Crystal; Theory; Remark; E_a for exchange with a surface atom [eV]
single Mo adatom on W(110) with Bi in a quarter of its top layer; PBEsol; "not checked against measurements; the adatom is metastable, as it's lower once it enters or rearranges the surface; it may sink or react before it hops; the added element's arrangement is assumed"; 0.759